First-principles data

Formula  System  Theory  Remark  Result
defect complex of an oxygen vacancy and an added nitrogen atom near the a-SiO₂/a-InGaZnO₄ heterointerface  at a depth of 1.2 Å in amorphous InGaZnO₄ from interface 2  HSE  one site in one model; the glass itself may hold the carrier; the defect moves or rebonds away from this site; an unsure charge correction; this method missed its lab check  E(+4/-1) − E_V, with E_V of amorphous InGaZnO₄ 1.76 eV
Al vacancy decorated with 2 H atoms near the amorphous Al₂O₃/amorphous InGaZnO₄ interface  at a depth of 1.8 Å in amorphous Al₂O₃ from interface 1  HISS  one site in one model; the same calculation in HSE06 missed its lab check  E(+1/0) − E_V, with E_V of amorphous InGaZnO₄ 1.12 eV; E(0/-1) − E_V, with E_V of amorphous InGaZnO₄ 1.26 eV
O interstitial near the amorphous HfO₂/amorphous InGaZnO₄ interface  site in a-InGaZnO₄ at 4.5 Å from interface no. 2, bound to 2 O in the +2 state and to 1 In plus 2 Zn in the -2 state  r²SCAN  one site in one model; a metastable level in HSE06; the glass itself may hold the carrier; its depth differs with its charge; the same calculation in HSE06 missed its lab check  E(0/-1) − E_V, with E_V of amorphous InGaZnO₄ 0.81 eV